| Compound | System | Functional | Remark | Log10 of the uptake rate on TiN(100) over that on Al2O3 (150 °C) | Log10 of the uptake rate on TiN(100) over that on Al2O3 (250 °C) | Log10 of the uptake rate on TiN(100) over that on Al2O3 (350 °C) |
|---|---|---|---|---|---|---|
| bare TiN(100) versus amorphous Al2O3 with 7.2 OH per nm² | initial uptake of TiCl4 with no inhibitor, precursor at 10 Pa | transition-state theory on optB88-vdW//r²SCAN+rVV10 (no better than guessing on published processes) | r2SCAN+rVV10 missed its lab check on sticking probabilities; first steps on ideal surfaces, not a film's selectivity; one patch of a glass that a learned potential made; the slab has a lower form; this approach missed its lab check on selectivity; uptake on TiN(100) may be too high | 0.0 | 0.0 | 0.0 |